r2SCAN run on MnFeAl [I4mm] finished: plasma frequency ωp = 5.81 eV, √⟨v_F²⟩ = 3.72 ×10⁵ m/s, interconnect figure of merit ρλ = 9.12 ×10⁻¹⁶ Ω m², ωp,min = 5.79 eV, plasma frequency along the direction where it is highest = 5.82 eV, best-axis ρλ = 8.30 ×10⁻¹⁶ Ω m²
r2SCAN+rVV10 run on Cs₃Ta₂S₁₁ [P2₁/c] finished: dNN(S–S) = 2.08 Å, minimum tantalum–sulfur bond distance d_min = 2.22 Å, minimum cesium–sulfur bond distance d_min = 3.40 Å
r2SCAN run on MnZn3 [P63/mmc] finished: log-log slope of magnetic moment versus volume = 0.59, K = 92.5 GPa
HSE06 run on GdBi₂O₄F [P4/mmm] finished: calculated band-gap energy = 2.2 eV
r2SCAN+rVV10 run on BaIn₂Te₄ [I4/m] finished: energy spacing of the two uppermost valence bands = 0.04 eV
r2SCAN run on Sc₂HfZr [Pmm2] finished: imaginary part of the interband dielectric function at 3 eV = 12, imaginary part of the interband dielectric function at 5 eV = 5.6
r2SCAN run on Sr5Au2Zn [I4/mcm] finished: dNN(Au–Au) = 3.03 Å, minimum strontium–gold bond distance d_min = 3.27 Å, minimum strontium–zinc bond distance d_min = 3.57 Å
r2SCAN+rVV10 shifted to the HSE06 gap run on C18H14N8 [P-1] finished: refractive index extrapolated to infinite wavelength = 1.83, high-frequency relative permittivity = 3.34, index of refraction at 589 nm = 1.89, long-wavelength refractive-index anisotropy = 0.365, optical anisotropy Δn (589 nm) = 0.434, Abbe value = 17